AlAs (F-43m) with Sn on 3.12% of the Al sites (6.8×10²⁰ cm⁻³), periodic array of neutral dopants, at the undoped r2SCAN lattice, no spin-orbit coupling
functional: LAK on r2SCAN geometries
remark: not checked against measurements; its carriers are neither clearly free nor bound
share of the conduction band edge on Sn: 5.5 %
spin splitting of the conduction band edge (minority minus majority): 0.011 eV